First-principles data

At the r2SCAN level, NbMoNi6 in P-3m1 (2/2 superlattice) shows a theoretical density of 9.505 g/cc, a mean distance to the closest neighbouring atom of 2.504 Å, a lattice parameter a of 5.049 Å, a length of lattice vector c of 8.563 Å, an average distance from Mo to its 12 nearest neighbors of 2.551 Å and an average distance from Nb to its 12 nearest neighbors of 2.572 Å.

At the PBEsol level, Pb2SeS in P4/mmm (3/3 superlattice) shows a theoretical density of 8.053 g/cc, a mean distance to the closest neighbouring atom of 2.964 Å, a lattice parameter a of 4.249 Å, a length of lattice vector c of 18.00 Å, an average distance from Se to its 6 nearest neighbors of 3.021 Å and an average distance from S to its 6 nearest neighbors of 2.985 Å.

At the r2SCAN level, Mo3Rh in Pm-3n shows a theoretical density of 10.67 g/cc, a mean distance to the closest neighbouring atom of 2.550 Å, a lattice parameter a of 4.954 Å and an average distance from Rh to its 12 nearest neighbors of 2.770 Å.

At the r2SCAN level, α2-trititanium aluminide shows a theoretical density of 4.276 g/cc, a mean distance to the closest neighbouring atom of 2.818 Å, a lattice parameter a of 5.747 Å, a length of lattice vector c of 4.631 Å and an average distance from Al to its 12 nearest neighbors of 2.851 Å. Measurements on Ti3Al (P63/mmc) find a density of 4.183 g/cm³ (α2, D0_19) and a = 5.73 Å (Ni3Sn type).